## TiHfSe2S2 (P3m1)
PBE+D3(BJ) results
enthalpy of formation: -1.37 eV per atom

## ReWNb (Cmme), 2 + 2 superlattice
DFT-LDA results
N(E) within ~0.4 eV of E_F: 0.618 states/eV per atom

## BiSbS3, 2D sheet, two layers, parallel, S over Bi
r²SCAN+D3(BJ) results
remark: doubtful
E_vac − E_VBM: 6.14 eV

## TaNbCN (P-6m2), 2 + 2 superlattice
GGA-PBEsol results
enthalpy of formation: -0.82 eV per atom

## tungsten telluride, 2D sheet
GGA-PBEsol results
remark: doubtful: it includes the strain energy of another functional's geometry
enthalpy of formation: -0.07 eV per atom

## ZrTaMo (Cmmm), 1 + 1 superlattice
r²SCAN results
remark: doubtful: it includes the strain energy of another functional's geometry
enthalpy of formation: 0.09 eV per atom

## SiGeC6 (P-4m2), 1 + 1 superlattice
PET-MAD-S 1.6 (machine-learned potential) results
enthalpy of formation: 0.62 eV per atom

## Hf2S2TeSe (P3m1), 1 + 1 superlattice
PBE+D3(BJ) results
arithmetic mean of the Voigt and Reuss shear moduli: 24.76 GPa
aggregate Young's modulus Y (VRH): 60.10 GPa
elastic modulus C11: 108.8 GPa
elastic modulus C12: 20.34 GPa
elastic modulus C13: 10.01 GPa
elastic modulus C33: 46.13 GPa